Task: estimate the PBEsol result for Ti2CaSrO6 (space group Fm-3m) (remark: doubtful: the cell and its end members may not have kept one structure).
Answer: mixing energy relative to SrTiO3 and CaTiO3 in the Pm-3m structure 2.219 meV atom⁻¹